* monoclinic ordered Mg0.75Zn0.25S [C2/m], (010) biaxial strain, ε∥ = +2.4%, ε⊥ = 0: DFT (PBEsol) conduction-band effective mass 0.33 m_e
* orthorhombic In2ScYN4 [Fmmm], +3% uniaxial deformation along [010], cell otherwise fixed: vdW-DF conduction-band effective mass 0.15 m_e